Calculated properties

| crystal | symmetry | functional | result |
|---|---|---|---|
| monoclinic GdK3Cl6 | P2_1/c, no. 14 | r²SCAN+rVV10 | net moment 0.70 μB/atom |
| monoclinic VCdI4 | C2/m, no. 12 | hybrid DFT (HSE06) | theoretical least direct gap 3.01 eV; theoretical band gap with spin-orbit coupling 2.68 eV |
| monoclinic PdNi3Ti2ZrAs4 | Pm, no. 6 | DFT (r2SCAN) | elastic constant (C44) 74.3 GPa; elastic constant (C55) 57.3 GPa; elastic constant (C66) 68.7 GPa; elastic constant (C15) -2.9 GPa; elastic constant (C25) -3.2 GPa; elastic constant (C35) -4.0 GPa |
| orthorhombic Sr2SiS4 | Pnma, no. 62 | r²SCAN+SOC | valence spin splitting 0.00 meV; valence spin splitting coefficient α 0.00 eV Å; conduction spin splitting 0.00 meV; conduction spin splitting coefficient α 0.00 eV Å |
| rhombohedral Zn7Cu2La3 | R-3m, no. 166 | DFT (r2SCAN) | states at the Fermi level 0.58 per eV per atom |
| orthorhombic Y3AsTe2 | Immm, no. 71 | r²SCAN+rVV10 | states at the Fermi level 0.41 per eV per atom |
| hexagonal Sn2Ga3CoLa3 | P-62m, no. 189 | DFT (r2SCAN) | net moment 0.08 μB/atom |
| orthorhombic Ca6Si5N2 | Pmmn, no. 59 | DFT (r2SCAN) | states at the Fermi level 0.12 per eV per atom |
| monoclinic Pt4SrBa8 | C2/m, no. 12 | DFT (r2SCAN) | theoretical band gap 0.00 eV |
| orthorhombic Ga2NiHo | Cmcm, no. 63 | DFT (r2SCAN) | shear modulus 57.7 GPa; Young's modulus 146 GPa; Poisson ratio 0.27; density 8.99 g/cm³; hydrostatic bulk modulus 102 GPa; universal anisotropy index 0.77 |
| ScTi2Al3 | Imma | DFT (r2SCAN) | mean Bader basin volume (Sc) 12.1 Å³; mean Bader basin volume (Ti) 13.5 Å³; mean Bader basin volume (Al) 21.3 Å³ |
| tetragonal PdLaBa2 | P4/nmm, no. 129 | DFT (r2SCAN) | states at the Fermi level 0.81 per eV per atom |
| tetragonal SnAu4Ag4 | I4/mmm, no. 139 | DFT (r2SCAN) | mean interband ε2 from 800 to 2500 nm 44 |
| tetragonal Au3Ag | I4/mmm, no. 139 | DFT (r2SCAN) | volume 17.5 Å³/atom |
| monoclinic TiY2K2S6 | C2/m, no. 12 | r²SCAN+SOC | valence spin splitting 0.00 meV; valence spin splitting coefficient α 0.00 eV Å; conduction spin splitting 0.00 meV; conduction spin splitting coefficient α 0.00 eV Å |
| rhombohedral AlNi8La3 | R3m, no. 160 | DFT (r2SCAN) | absorption of a small sphere in water (400 to 700 nm) 13 μm²/μm³; absorption of a small sphere in water (700 to 1350 nm) 4.3 μm²/μm³ |
| tetragonal Ga9PdSc2 | P4/mmm, no. 123 | DFT (r2SCAN) | states at the Fermi level 0.29 per eV per atom |
| monoclinic UPb2O5 | C2/c, no. 15 | DFT (r2SCAN) | electrons per atom (filled shells, Pb 6s) 1.8; band centre from the valence band top (filled shells, Pb 6s) -5.50 eV; electrons per atom (filled shells, Pb 6p) 0.9; band centre from the valence band top (filled shells, Pb 6p) -3.04 eV; electrons per atom (filled shells, U 6d) 1.7; band centre from the valence band top (filled shells, U 6d) -3.58 eV |
| orthorhombic PdTl2Br3F | Amm2, no. 38 | DFT (r2SCAN) | r2SCAN gap without the coupling 0.83 eV |
| cubic MnRu2Ge | Fm-3m, no. 225 | DFT (r2SCAN) | energy of formation -0.35 eV/atom |
| Ca2Co | I4/mmm | DFT (r2SCAN) | energy of formation 0.26 eV/atom |
| hexagonal Pt7Mg12Ba2 | P-6, no. 174 | DFT (r2SCAN) | shear modulus 26.9 GPa; Young's modulus 71.5 GPa; Poisson ratio 0.33; density 7.42 g/cm³; hydrostatic bulk modulus 70.6 GPa; universal anisotropy index 0.05 |
| Ti6ON2 | P-31m | DFT (r2SCAN) | states at the Fermi level 0.67 per eV per atom |
| monoclinic Ga2Zn4Ba3 | C2/m, no. 12 | DFT (r2SCAN) | wavelength (dip in reflectance) 460 nm; reflectance (dip in reflectance) 35 % |